Simulation summary

According to LAK ΔSCF on r²SCAN geometries, an O atom (neighbours Zn at 1.96 Å (which has 4 O), In at 2.06 Å (5 O), In at 2.10 Å (5 O); 2.63 Å from the defect) at an O vacancy (charge 0; the missing O was bonded to 2 Ga and 1 Zn; nearest metals Ga at 1.5 Å, Zn at 1.8 Å, In at 2.5 Å, Ga at 3.0 Å and Zn at 3.2 Å) in amorphous oxide with a metal composition of In:Ga:Zn = 2:3:1 (remark: not checked against measurements; a learned potential made the glass) has an O 1s core-level shift (CLS) from the mean O binding energy in the pristine film of -1.05 eV.

According to DFT-HSE06, interstitial Ru in α-SnO [P4/nmm] (with the pure elements as reservoirs) (remark: an unsure finite-size correction; a lower state may be missing; a hybrid suits this metal reservoir poorly; not checked against measurements) has a thermodynamically stable charge state at E_F = E_VBM + E_g/2 of 2 e.

According to r²SCAN+rVV10, one Kr atom in non-crystalline InGaZnO4 (at one cell's lowest site, centred 1.67 Å from the nearest atom of the undisturbed glass, closest contact Kr to O 2.75 Å) (remark: not checked against measurements; a learned potential made the glass; bonds of the glass change; the energy may include a settling of the glass) has a solution energy (relative to the free gas, negative if bound) of 1.59 eV and a ZPE term in the dissolution energy of 0.03 eV.

At the r²SCAN+rVV10 level, the reaction Si-O + H2S → Si-SH + H-O of one molecule with one Si-O bond in borophosphosilicate glass with three B and two P to 14 Si (modelled as Si28B6P4O75) (at one 1.62 Å bond picked for a low transition state, with the attacked Si bonded to 4 O, and the leaving O to 2 Si at an angle of 144° to the bond) (remark: not checked against measurements; the glass is a bond-switching model) shows an energy of the unreacted molecule adjacent to the bond vs. the isolated molecule and guest-free glass of -0.33 eV.

At the r²SCAN+rVV10//rev-vdW-DF2 level, the reaction H2O* → OH* + H* on Ru(0001) precovered with 3.1 Me-amd per nm² (1.59 nm² cell, Me-amd: N,N'-dimethylacetamidinate) (remark: the same calculation in rev-vdW-DF2 missed its lab check on clean surfaces' barriers; the clean surface's cell may differ in width) shows a TS energy shift, covered minus clean surface, gas-referenced of -0.21 eV.

According to optB86b-vdW on r²SCAN geometries, vacancy-assisted palladium migration in iridium oxide [P42/mnm] (on Ir's site, paired with a vacancy of Ir) (remark: not checked against measurements; a structure wasn't relaxed in its final electronic state; activation energies built on it missed their lab check) has an energy barrier for migration parallel to [110] of 4.31 eV, an upper bound on the 3D migration barrier of 4.35 eV and an E_saddle,max (solute hops) − E_min (solute–vacancy pair) of 3.12 eV.

At the PBEsol ΔSCF on r²SCAN geometries level, the nitrogen–sulfur complex (NO–SO) in beta-gallium(III) oxide (charge +1, on the O site with 3 Ga at 1.84 to 1.94 Å, atom: S with 1 N at 1.73 Å and 3 Ga at 2.26 to 2.31 Å, part of the defect) (remark: such values missed their lab check, which had only other elements) shows a S 2p BE shift referenced to the sulfur-on-oxygen defect with charge 0 of 2.71 eV.

At the rev-vdW-DF2 level, an ordered monolayer of the carboxylic acid C13H10O2 (R-COOH → RCOO* + H*, R = biphenyl-4-yl, H* on a surface anion) on bare AlN(10-10) (2.59 molecules per nm², 2 per cell) (remark: this kind of calculation missed its lab check) shows a film thickness from the topmost atom of the uncoated substrate to the topmost atom of the monolayer, ignoring hydrogen of 7.2 Å.